First-principles data

In3P2As (11-20) surface [P3m1], 6.3 Å thick layer | HSE06@PBE | calculated band gap 1.09 eV